Simulation summary

1. ordered WS1.5Se0.5, 2D slab, +1% uniaxial strain along the shortest lattice vector: DFT-PBEsol calculated minimum vertical band gap 1.801 eV